According to r2SCAN+SOC, a SrRuPF(1 0 1) slab [P4/nmm, No. 129] (14.5 Å slab) has an electronic density of states near the Fermi level (within about 0.2 eV) of 0.243 states/eV per atom. According to DFT-PBEsol, La2AgAs2S [C2/m] has a theoretical E_gap of 0.48 eV. At the DFT-r2SCAN level, HgAl₂Se₂ [C2/m, No. 12] shows a Hill-averaged shear modulus GH of 10.25 GPa, an isotropic Young's modulus in the Voigt–Reuss–Hill (VRH) scheme of 26.19 GPa, a ν_VRH of 0.277, a longitudinal sound speed in the polycrystalline material of 2.609 km s⁻¹, a transverse acoustic velocity vT in polycrystalline form of 1.449 km s⁻¹ and a Debye temperature derived from elastic moduli of 158.1 K. At the DFT-r2SCAN level, a SrMgIn₃(1 0 0) slab [I4̄m2, No. 119] (9.3 Å slab) shows a theoretical E_gap of 0.00 eV. According to PET-OMat-S+D3(BJ) (machine-learned potential), neutral V_Te (site 2 of 3) in Ga₄Al₄Te₃Se₅ [P3m1, No. 156] (48-atom cell, chemical potentials of the pure elements) has a formation energy E_f of 1.64 eV. At the r2SCAN+SOC level, neutral Pd_Hf in HfPd₃ [Pm3̄m, No. 221] (32-atom cell, Hf-rich growth conditions) shows a formation energy E_f of 3.60 eV. At the DFT-r2SCAN level, neutral Cuᵢ in Ge₅Si₂C [Cmm2, No. 35] (32 atoms per supercell) shows a largest displacement magnitude among host-lattice atoms of 0.099 Å. At the DFT-PBEsol level, a CsKPdH₄(1 0 0) slab [I4̄m2, No. 119] (15.2 Å slab) shows a surface formation energy of 0.14 J/m^2. At the DFT-HSE06 level, Te_Br (site 1 of 2) in Cs₄HBr₃ [Cmmm, No. 65] (16.7% Te-doped) (remark: doubtful) shows a cell parameter a of 10.27 Å, a b of 14.40 Å and a c-axis lattice parameter of 5.132 Å. According to OFR2, a neutral Re-on-Se antisite (site 1 of 4) in orthorhombic NbW2ReSe8 [Imm2] (24-atom cell) has a net spin magnetic moment per cell of 2.998 Bohr magnetons and a maximum spin magnetic moment on a single atom of 2.271 Bohr magnetons. At the DFT-PBEsol level, Ge_O in pyrite-type iridium(IV) oxide (site fraction 1/32) shows a substitution energy E_sub of 3.83 eV. At the r2SCAN+SOC level, the (11-20) surface of beta-Nb2C [P-31m] (5.4 Å film) (remark: doubtful: it includes the strain energy of another functional's geometry) shows a surface formation energy of 3.32 J/m^2. According to HSE06+D3(BJ), neutral V_I in calcium diiodide [R3̄m, No. 166] (36 atoms per supercell) has a theoretical largest spacing between adjacent energy levels near the Fermi level of 2.734 eV, a theoretical gap between the highest occupied and lowest unoccupied levels of 1.496 eV, a net spin magnetic moment per cell of 1 Bohr magnetons and a maximum spin magnetic moment on a single atom of 0.042 Bohr magnetons. As measured, undoped CaI2 (P-3m1) has a band gap of 6.0 eV. According to TM, an AuIn₂SnBi(112̄0) slab [P3m1, No. 156] (6.8 Å slab) has a WF of 3.94 eV. At the DFT-HSE06 level, Cd_Zn (next to 3 Hf, 8 Ni and 3 Zn) in HfNi₃Zn₂ [P3̄m1, No. 164] (site fraction 1/12) shows an electronic density of states near the Fermi level (within about 0.4 eV) of 0.431 states/eV per atom. At the HISS level, a Ca₂HfO₄(1 0 0) slab [Pbam, No. 55] (8.5 Å slab) shows an ionization potential of 7.10 eV.